Calculated properties

At the HISS level, NbCrPt6 (space group P-6m2) shows a total magnetic moment per atom of 0.5 μB per atom.
At the r²SCAN+D3(BJ) level, Ga2SiSe (space group I-42d) shows a harmonic mean of the directional hole effective masses of 0.203 m_e and a median optical transition energy E_med of 3.922 eV.
At the DFT (r2SCAN) level, PbBr4 (space group C2/c) (at a pressure of 8 GPa) (remark: doubtful) shows an electron band mass of 0.32 m_e.
According to hybrid DFT (HSE06), Zr3CrAl2C2 (space group P3m1) has an average DOS within approximately ±0.2 eV of the Fermi level of 0.232 states/eV per atom, a degree of spin polarisation around EF of -7.99 % and a largest local magnetic moment (spin contribution) of 2.534 Bohr magnetons.
At the r²SCAN+D3(BJ) level, TiS2 (space group Pa-3) shows a S-wave velocity of the polycrystalline material of 3.620 km/s and a Debye characteristic temperature from elastic data of 463.1 K. Measurements on TiS2 (P-3m1) find a Debye temperature of 234 K (powder, calorimetric, from T^3 term, counting one atom per formula unit, low-temperature heat capacity).
At the hybrid DFT (HSE06) level, ZrMoWO8 (space group Cm) (+1.5% uniaxial strain along [010], other dimensions held) shows a calculated direct band gap of 4.194 eV.
At the DFT (PBEsol) level, Hf4Zr2InBi2 (space group Amm2) shows an average DOS within approximately ±0.2 eV of the Fermi level of 0.379 states/eV per atom, a modulus of rigidity (Hill average) of 44.62 GPa, an isotropic Young's modulus in the Voigt–Reuss–Hill (VRH) scheme of 118.3 GPa, a ν_VRH of 0.326, a polycrystalline longitudinal sound velocity of 3.842 km/s and a S-wave velocity of the polycrystalline material of 1.951 km/s.
According to PET-OMat-S (machine-learned potential), Fe4IrNiSi2 (space group P-4m2) has a mean atomic volume of 12 Å³ per atom.